Calculated properties

r²SCAN run on Rh₂CoTi₃ [P4/mmm] finished: mean atomic volume = 14.3 Å³ per atom
r²SCAN run on GeO₂ [I-42d] finished: electric field gradient (EFG) V_zz at germanium nuclei = 1.00 ×10²¹ V/m², η of the EFG at Ge = 0.00, magnitude of C_Q(Ge) = 4.73 MHz, highest Ge NQR frequency = 0.788 MHz, electric field gradient (EFG) V_zz at oxygen nuclei = 12.1 ×10²¹ V/m², η of the EFG at O = 0.58
r²SCAN run on Pt₂Sc [Pnma] finished: enthalpy of formation = -1.18 eV/atom
r²SCAN run on MgFe2Pd9 [P4/mmm] finished: mean atomic volume = 14.6 Å³ per atom